Simulation summary

- Ba8Bi4OF2 in I4/mmm, p-type conduction: HSE06 with spin–orbit coupling thermopower at 900 K for a doping level of 1e+18 cm⁻³ 122 uV/K, thermopower at 900 K for a doping level of 1e+19 cm⁻³ 241 uV/K, thermopower at 900 K for a doping level of 1e+20 cm⁻³ 125 uV/K
- HgCdTe2 in I-42d, electrons: r²SCAN with spin–orbit coupling (remark: The undoped crystal's own electrons and holes change the coefficient by 10 μV/K or more up to 10¹⁸ per cm³ at 600 K and up to 10¹⁸ at 900 K, and the second set's often at heavier doping and lower temperature too. Those values hang on the gap, and on giving electrons and holes the same relaxation time. r2SCAN usually makes a gap too narrow. HSE06 gives these bands a gap of 0.48 eV) thermopower at 900 K for a doping level of 1e+18 cm⁻³ -98 uV/K, thermopower at 900 K for a doping level of 1e+19 cm⁻³ -106 uV/K
- RbH2PO4·H2O in P21/c, p-type conduction: HSE06 with spin–orbit coupling (remark: The holes are so heavy that they may hop rather than move in bands, which the calculation assumes) thermopower at 900 K for a doping level of 1e+18 cm⁻³ 885 uV/K, thermopower at 900 K for a doping level of 1e+19 cm⁻³ 687 uV/K, thermopower at 900 K for a doping level of 1e+20 cm⁻³ 488 uV/K, thermopower at 900 K for a doping level of 1e+21 cm⁻³ 290 uV/K
- Ca2InVO6 in P21/c, holes: HSE06 with spin–orbit coupling thermopower at 900 K for a doping level of 1e+18 cm⁻³ 878 uV/K, thermopower at 900 K for a doping level of 1e+19 cm⁻³ 680 uV/K, thermopower at 900 K for a doping level of 1e+20 cm⁻³ 481 uV/K, thermopower at 900 K for a doping level of 1e+21 cm⁻³ 284 uV/K
- Ca6Si2NF in Fm-3m, n-type carriers: r²SCAN with spin–orbit coupling (remark: The undoped crystal's own electrons and holes change the coefficient by 10 μV/K or more up to 10¹⁸ per cm³ at 600 K and up to 10¹⁹ at 900 K, and the second set's often at heavier doping and lower temperature too. Those values, of which some even have their sign reversed, hang on the gap, and on giving electrons and holes the same relaxation time. r2SCAN usually makes a gap too narrow. HSE06 gives these bands a gap of 0.66 eV) thermopower at 900 K for a doping level of 1e+18 cm⁻³ 17 uV/K, thermopower at 900 K for a doping level of 1e+19 cm⁻³ -204 uV/K, thermopower at 900 K for a doping level of 1e+20 cm⁻³ -157 uV/K, thermopower at 900 K for a doping level of 1e+21 cm⁻³ -60 uV/K
- Y3Si6N11 in P4bm, p-type conduction: r²SCAN with spin–orbit coupling thermopower at 900 K for a doping level of 1e+18 cm⁻³ 700 uV/K, thermopower at 900 K for a doping level of 1e+19 cm⁻³ 502 uV/K, thermopower at 900 K for a doping level of 1e+20 cm⁻³ 305 uV/K, thermopower at 900 K for a doping level of 1e+21 cm⁻³ 114 uV/K
- platinum(II) oxide in P42/mmc, n-type carriers: r²SCAN with spin–orbit coupling (remark: The undoped crystal's own electrons and holes change the coefficient by 10 μV/K or more up to 10²⁰ per cm³ at 300 K, up to 10²¹ at 600 K and up to 10²¹ at 900 K, and the second set's often at heavier doping and lower temperature too. Those values, of which some even have their sign reversed, hang on the overlap, and on giving electrons and holes the same relaxation time. r2SCAN can close a real gap) thermopower at 900 K for a doping level of 1e+18 cm⁻³ 54 uV/K, thermopower at 900 K for a doping level of 1e+19 cm⁻³ 52 uV/K, thermopower at 900 K for a doping level of 1e+20 cm⁻³ 37 uV/K, thermopower at 900 K for a doping level of 1e+21 cm⁻³ -85 uV/K
- BaGa2(P2O7)2 in P-1, p-type conduction: HSE06 with spin–orbit coupling thermopower at 900 K for a doping level of 1e+18 cm⁻³ 807 uV/K, thermopower at 900 K for a doping level of 1e+19 cm⁻³ 609 uV/K, thermopower at 900 K for a doping level of 1e+20 cm⁻³ 411 uV/K, thermopower at 900 K for a doping level of 1e+21 cm⁻³ 213 uV/K